Within r²SCAN, NaBi(CO3)2 (C2/c, #15) is found to have an energy above hull of 21 meV/atom, a cohesive energy of 5.14 eV/atom, a density of 4.72 g/cm³ and a formation energy with spin-orbit coupling of -1.525 eV/atom.
Within r²SCAN, Mg3PdAu12 (P4/mmm, #123) is found to have a bulk modulus of 134 GPa.
Within r²SCAN, Zr3Fe2Zn3 (P-62m, #189) is found to have a mean Bader basin volume (Zr) of 15.3 Å³, a mean Bader basin volume (Fe) of 17.4 Å³ and a mean Bader basin volume (Zn) of 18.7 Å³.
Within r²SCAN, LiSr2CuN2 (P42/mnm) is found to have a volume of 18 Å³ per atom.
LuOsB4 (Pbam, #55) was studied in r²SCAN, where its mean Bader basin volume (Lu) equals 11.9 Å³, its mean Bader basin volume (Os) equals 15.1 Å³ and its mean Bader basin volume (B) equals 8.1 Å³.
Nb6MoRu5 (Immm) was studied in r²SCAN, where its formation energy equals -0.3 eV per atom.
Within r2SCAN+rVV10 shifted to the HSE06 gap, C15H11Br2MnN3 (C2/c, #15) is found to have an onset of direct absorption at 1 per μm of 3.02 eV, a calculated onset above band gap of 0.24 eV, an onset of direct absorption at 10 per μm of 3.87 eV, a direct absorption at 589 nm of 0.00 per μm and an efficiency of an ideal solar cell 0.5 μm thick by direct absorption of 1.8 %.
Within r²SCAN, ordered HgGe0.5Si0.5P2 (I-4, #82) is found to have an electrons per atom (filled shells, Hg 5d) of 9.9, a band centre from the valence band top (filled shells, Hg 5d) of -7.18 eV, an electrons per atom (filled shells, Ge 4s) of 1.3, a band centre from the valence band top (filled shells, Ge 4s) of -10.12 eV, an electrons per atom (filled shells, Ge 4p) of 2.4 and an electrons per atom (filled shells, Si 3p) of 2.4.
Sc2Bi (P4/nmm, #129) was studied in r²SCAN, where its volume equals 25 Å³ per atom.
Within r²SCAN, TbYbS3 (Cmcm, #63) is found to have a volume of 22 Å³ per atom.
Within r2SCAN+U, RbPuBr3 (Pnma) is found to have a formation energy of -2.0 eV per atom.
SrMgZn2In2 (P-3m1, #164) was studied in r²SCAN, where its absorption of a small sphere in water (400 to 700 nm) equals 12 μm²/μm³ and its absorption of a small sphere in water (700 to 1350 nm) equals 4.6 μm²/μm³.
CaLa3Y2Se6 (C2/m, #12) was studied in r2SCAN+rVV10, where its width of hyperbolic range equals 0.00 eV and its mean interband ε2 from 800 to 2500 nm equals 7.8.
SrNi4SbAs2 (P4/mmm, #123) was studied in r²SCAN, where its electrons per atom (filled shells, As 4s) equals 1.7, its band centre from the Fermi level (filled shells, As 4s) equals -11.70 eV, its electrons per atom (filled shells, As 4p) equals 4.2 and its band centre from the Fermi level (filled shells, As 4p) equals -3.74 eV.
MgAl (Pmma, #51) was studied in r²SCAN, where its quadrupole coupling size (Al) equals 1.16 MHz and its highest NQR line (Al) equals 0.325 MHz.
Within r²SCAN, Cs2SiB4O9 (C2, #5) is found to have an electron mass (at 11° from c) of 0.54 m_e and an electron mass (across that direction) of 0.66 m_e.